tetragonal CoTa2Si2 (P4/mbm, No. 127) / DFT (PBEsol) / density of states within about 0.2 eV of the Fermi energy 0.818 states/eV per atom / isotropic shear modulus μ (Hill approximation) 106.2 GPa / modulus of elasticity (Hill average) 275.5 GPa / C11 366.8 GPa / C12 143.3 GPa / C13 184.0 GPa
hexagonal Pt3W (P6_3/mmc, No. 194) / r2SCAN meta-GGA / density of states within about 0.2 eV of the Fermi energy 0.557 states/eV per atom
tetragonal Pt3Nb (I4/mmm, No. 139) / r2SCAN meta-GGA / density of states within about 0.2 eV of the Fermi energy 0.483 states/eV per atom / Fermi velocity averaged over the Fermi surface 4.881 10⁵ m/s
rhombohedral Pb6Si3C (R3m, No. 160) / r2SCAN meta-GGA / density of states within about 0.2 eV of the Fermi energy 0.219 states/eV per atom
rhombohedral tantalum diselenide (R-3m, No. 166) / rSCAN / density of states within about 0.2 eV of the Fermi energy 0.533 states/eV per atom / Fermi velocity averaged over the Fermi surface 5.036 10⁵ m/s
rhombohedral IrAl3O (R-3c, No. 167) / OFR2 / density of states within about 0.2 eV of the Fermi energy 0.271 states/eV per atom
hexagonal Zr3O (P6_322, No. 182), (11-20) biaxial strain, ε = -1.5% / DFT (PBEsol) / density of states within about 0.2 eV of the Fermi energy 0.662 states/eV per atom / strain energy per atom 5.828 meV/atom / mean in-plane normal stress in the tension-positive convention -3.690 GPa
trigonal In3Au3Ni3Pd (P3m1, No. 156), (0001) biaxial strain, ε = -2.4% / SOGGA11 / density of states within about 0.2 eV of the Fermi energy 0.557 states/eV per atom / strain energy per atom 13.77 meV/atom / mean in-plane normal stress in the tension-positive convention -4.966 GPa
tetragonal CdNiCu4 (P4/mmm, No. 123) / DFT-LDA / density of states within about 0.2 eV of the Fermi energy 0.352 states/eV per atom
Hf2Si (I4/mcm), +1.5% uniaxial strain along [100] / r2SCAN meta-GGA / density of states within about 0.2 eV of the Fermi energy 0.362 states/eV per atom / strain energy per atom 2.972 meV/atom / uniaxial stress (tension positive) 3.460 GPa
Hf2OF5 (Immm) / r2SCAN meta-GGA / density of states within about 0.2 eV of the Fermi energy 0.365 states/eV per atom
rhombohedral Mn4Pt3 (R3, No. 146), at a pressure of 20 GPa / HSE12s (remark: not the ground state) / density of states within about 0.2 eV of the Fermi energy 0.373 states/eV per atom / spin polarization ratio near the Fermi energy -28.65 % / largest local magnetic moment (spin contribution) 4.382 μB